Simulation summary

formula & space group & theory & orbital-resolved DOS at E$_F$ for Tl 6s (eV⁻¹ per Tl atom) & orbital-resolved DOS at E$_F$ for Tl 6p (eV⁻¹ per Tl atom) & orbital-resolved DOS at E$_F$ for Cu 3d (eV⁻¹ per Cu atom) & orbital-resolved DOS at E$_F$ for Se 4p (eV⁻¹ per Se atom) \\
\hline
TlCu$_4$Se$_3$ & P4/mmm & r²SCAN & 0.034 & 0.040 & 0.29 & 0.49 \\